First-principles data

formula; space group; system; theory; electron effective mass [m_e]
Ag2SnCl6; R-3; -3% biaxial strain in the (0001) plane, other dimensions held; mTASK; 1.06
AlB2N3; Cm; at 4.5 GPa; GLLB-SC; 0.92